Simulation summary

Ti$_2$NbAu (No. 123) was studied in r2SCAN+SOC, where its formation enthalpy equals -0.31 eV per atom.
Within r2SCAN+rVV10, Zr$_3$Ta$_2$Al (No. 65) is found to have a formation enthalpy of -0.04 eV per atom.
Zr$_6$Ni$_2$ON (No. 12) was studied in DFT (PBEsol), where its formation enthalpy equals -1.22 eV per atom.
Within MACE-MPA-0 (machine-learned potential), Ru$_3$Ir (No. 25) is found to have a formation enthalpy of -0.04 eV per atom.
TaIrZn (No. 44) was studied in r2SCAN meta-GGA, where its formation enthalpy equals -0.38 eV per atom.
LaScS$_2$ (No. 166) was studied in r2SCAN meta-GGA, where its formation enthalpy equals -2.27 eV per atom.
Ti2MoAlC2 (P3m1) was studied in r2SCAN+rVV10 (remark: doubtful: it includes the strain energy of another functional's geometry), where its formation enthalpy equals -0.70 eV per atom.
Ca2Rh3Ni (R-3m) was studied in HSE06 hybrid DFT, where its formation enthalpy equals -0.39 eV per atom.
Within DFT (PBEsol), Pt$_4$AgTiCu$_4$ (No. 47) is found to have a formation enthalpy of -0.33 eV per atom.
Ca$_2$HfZrSb$_4$ (No. 10) was studied in r2SCAN meta-GGA, where its formation enthalpy equals -0.95 eV per atom.
Within r2SCAN meta-GGA, CaAg$_2$GaS$_4$ (No. 121) is found to have a formation enthalpy of -0.92 eV per atom.
Within DFT-LDA, Ba$_2$SrMgO (No. 123) is found to have a formation enthalpy of -1.21 eV per atom.
Within HSE06 hybrid DFT, HfZrAg (I4mm) (remark: doubtful: it includes the strain energy of another functional's geometry) is found to have a formation enthalpy of -0.11 eV per atom.
Within rSCAN, MgAu$_2$Sn (No. 123) is found to have a formation enthalpy of -0.26 eV per atom.
TaW2Mo (Immm) was studied in DFT (PBEsol), where its formation enthalpy equals -0.12 eV per atom.
K$_3$RbI$_4$ (No. 65) was studied in DFT (PBEsol), where its formation enthalpy equals -1.63 eV per atom.